According to BSE on r2SCAN, Rb3LiBr4 [Pmmn] has a Li K-edge XLD of 17.00 Mb and an energy of the first Li K-edge peak below the conduction band minimum (BSE) of 0.7 eV.